## TaPt3S2Se6 [Pm, monoclinic], point defect V_Pt^× (next to 2 S and 4 Se), 36-atom host supercell
PBE+D3(BJ) results
density of states within about 0.4 eV of the Fermi level: 0.347 states/eV per atom

## SnGeSi4O12 [C2, monoclinic]
WC results
remark: doubtful: it includes the strain energy of another functional's geometry
energy of mixing from SnSi2O6 and GeSi2O6 in the C2 structure: 2.439 meV/atom

## Zr2CSn MAX phase
PBE results
lattice constant a: 3.380 Å
lattice constant c: 14.68 Å
density: 7.159 g/cm³
mean distance to the nearest neighbour: 2.515 Å
shortest distance between two atoms: 2.315 Å
observed: a = 3.358, c = 14.57 Å (211 MAX phase), density = 7.16 g/cm³

## 1T-HfSe2 [P-3m1]
LDA results
calculated band gap: 0.20 eV
observed: band gap = 1.13 eV (CdI2 type, indirect, optical absorption)

## zinc-blende AlN, point defect V_N^×, 54-atom host supercell
PBE results
mean outward shift of the defect site's first shell of neighbours: 0.013 Å
largest shift of a host atom: 0.013 Å

## TiP-type ZrAs
PBE results
density of states within about 0.4 eV of the Fermi level: 0.357 states/eV per atom

## ordered Ga0.25In0.75N [P-43m, cubic]
PBE results
lattice constant a: 4.916 Å

## Y2Sc2InN5 [C2/m], (100) surface, 4.8 Å film
r2SCAN results
work function: 3.78 eV

## Sc2OSSe [P63mc, hexagonal]
PBEsol results
remark: doubtful
static dielectric constant: 24.3

## Sr2ZrSnO6 (strontium zirconium tin oxide) [C2/m, monoclinic]
optB86b-vdW results
remark: doubtful: it includes the strain energy of another functional's geometry
formation energy: -3.04 eV per atom

## ordered PbS0.5Se0.5 [P4/mmm, tetragonal], (110) surface, slab thickness = 9.0 Å
PBEsol results
electron affinity: 3.77 eV

## Pd5Al3 [Pbam], neutral Pd vacancy (next to 5 Al and 7 Pd), 32-atom cell
RPBE results
density of states within about 0.4 eV of the Fermi level: 0.326 states/eV per atom

## Cu-Al compound Cu2Al3 [P-3m1, trigonal], (0001) surface, slab thickness = 15.0 Å
PBEsol results
work function: 4.29 eV

## HfZrTiSe6 (hafnium zirconium titanium selenide) [R3, rhombohedral], 2D sheet, 1 ML
RPBE results
remark: doubtful: it includes the strain energy of another functional's geometry
formation energy: -1.22 eV per atom

## SnPtS2Se2 [Pm, monoclinic]
PBE+D3(BJ) results
bulk modulus: 46 GPa

## Ag-Co compound AgCo3 [Pm-3m, cubic], (111) surface, slab thickness = 8.5 Å
EAM (force field) results
surface energy: 1.45 J/m²